Calculated properties

Task: estimate the r²SCAN result for a (010)-oriented monoclinic Al₅As₃Sb₂ surface (Cm, monoclinic) (film 8.3 angstroms in thickness).
Answer: calculated Eg^dir 1.475 eV

Q: What does EAM (force field) give for a (010)-oriented monoclinic Co₃PdNi₆ surface (P2₁/m, monoclinic) (film 5.2 angstroms in thickness)?
A: The surface energy σ is 1.86 J/m2.

Task: estimate the MACE-MPA-0 (machine-learned potential) result for P substituting for In in InN (F-43m) (1 in 16).
Answer: substitutional energy -0.18 eV

Q: What does mBEEF give for a (010)-oriented orthorhombic SrMgSn surface (Pnma, orthorhombic) (film 4.9 angstroms in thickness)?
A: The surface energy σ is 0.73 J/m2.